Relaxed structures from a DFT study of the reaction Cu(Me-amd)* → Cu* + Me-amd* on Al-terminated θ-CuAl2(001) precovered with 2.7 CH3CH(CH2)CH3 per nm²

They can include metastable forms and reference structures, such as a clean host or a free molecule. Learned potentials proposed many of the starting structures, and made any amorphous part.

A slab (Al64C16Cu24H36), relaxed in rev-vdW-DF2 with the first 48 atoms held:
140
Lattice="12.0884 0 0 0 12.0884 0 0 0 27.5" pbc="T T F"
Al 3.979 0.957 6
Al 10.023 0.957 6
Al 0.957 2.065 6
Al 7.001 2.065 6
Al 5.088 3.979 6
Al 11.132 3.979 6
Al 2.065 5.088 6
Al 8.11 5.088 6
Al 3.979 7.001 6
Al 10.023 7.001 6
Al 0.957 8.11 6
Al 7.001 8.11 6
Al 5.088 10.023 6
Al 11.132 10.023 6
Al 2.065 11.132 6
Al 8.11 11.132 6
Cu 0 0 7.218
Cu 6.044 0 7.218
Cu 3.022 3.022 7.218
Cu 9.066 3.022 7.218
Cu 0 6.044 7.218
Cu 6.044 6.044 7.218
Cu 3.022 9.066 7.218
Cu 9.066 9.066 7.218
Al 2.065 0.957 8.435
Al 8.11 0.957 8.435
Al 5.088 2.065 8.435
Al 11.132 2.065 8.435
Al 0.957 3.979 8.435
Al 7.001 3.979 8.435
Al 3.979 5.088 8.435
Al 10.023 5.088 8.435
Al 2.065 7.001 8.435
Al 8.11 7.001 8.435
Al 5.088 8.11 8.435
Al 11.132 8.11 8.435
Al 0.957 10.023 8.435
Al 7.001 10.023 8.435
Al 3.979 11.132 8.435
Al 10.023 11.132 8.435
Cu 0 0 9.653
Cu 6.044 0 9.653
Cu 3.022 3.022 9.653
Cu 9.066 3.022 9.653
Cu 0 6.044 9.653
Cu 6.044 6.044 9.653
Cu 3.022 9.066 9.653
Cu 9.066 9.066 9.653
Al 3.971 0.946 10.839
Al 10.018 0.949 10.848
Al 0.959 2.093 10.773
Al 7.003 2.092 10.769
Al 5.113 3.978 10.766
Al 11.158 3.982 10.759
Al 3.972 6.99 10.845
Al 0.962 8.135 10.763
Al 7.008 8.132 10.772
Al 5.117 10.022 10.76
Al 11.159 10.027 10.758
Al 2.045 5.065 10.885
Al 8.091 5.065 10.885
Al 10.017 6.992 10.852
Al 2.043 11.107 10.888
Al 8.089 11.109 10.883
Cu 6.074 0.006 12.135
Cu 3.023 3.044 12.146
Cu 9.069 3.043 12.133
Cu 6.073 6.049 12.147
Cu 0.029 6.061 12.142
Cu 3.028 9.088 12.137
Cu 9.075 9.084 12.148
Cu 0.028 0.017 12.151
Al 5.315 2.293 13.006
Al 11.362 2.322 13.004
Al 5.322 8.352 12.995
Al 11.39 8.376 12.988
Al 2.137 0.955 13.072
Al 8.154 0.976 13.087
Al 3.999 5.123 13.083
Al 10.057 5.114 13.09
Al 2.124 7.016 13.086
Al 8.171 6.997 13.086
Al 4.014 11.163 13.081
Al 10.035 11.178 13.075
Al 1.186 4.232 13.606
Al 7.226 4.206 13.601
Al 7.246 10.243 13.604
Al 1.186 10.268 13.616
H 11.943 6.573 15.354
H 11.506 0.14 15.482
H 5.546 6.186 15.467
H 9.37 8.704 15.486
H 1.902 0.498 15.599
C 1.389 4.244 15.614
C 7.557 4.248 15.594
C 1.539 10.45 15.598
C 7.272 10.53 15.603
H 8.574 3.827 15.72
H 2.558 10.044 15.748
H 6.738 11.49 15.744
H 1.628 3.187 15.847
H 8.018 6.344 15.835
H 9.312 11.198 15.823
H 2.275 4.832 15.919
H 6.866 3.501 16.033
H 11.347 4.221 16.004
H 6.609 9.753 16.033
H 0.854 9.741 16.104
C 1.419 11.829 16.264
C 12.047 0.15 16.444
C 0.169 4.692 16.436
C 7.439 5.563 16.375
C 12.07 6.211 16.388
C 8.598 10.552 16.376
C 5.987 6.039 16.468
C 9.214 9.156 16.481
H 0.864 6.72 16.813
H 11.954 1.162 16.868
H 5.37 5.295 17
H 11.186 6.529 16.964
H 5.909 6.995 17.011
H 10.189 9.18 16.994
H 8.55 8.486 17.053
H 11.535 11.538 17.124
H 3.235 11.646 17.466
C 2.168 11.885 17.6
H 8.043 0.107 17.706
H 9.109 5.139 17.719
C 8.05 5.434 17.775
C 8.42 11.163 17.77
C 0.28 4.227 17.894
H 0.378 3.133 17.961
H 2.095 0.795 18.061
H 7.988 6.382 18.335
H 1.746 11.152 18.307
H 9.371 11.181 18.328
H 1.17 4.673 18.369
H 7.517 4.663 18.356
H 7.695 10.575 18.358
H 11.485 4.527 18.482
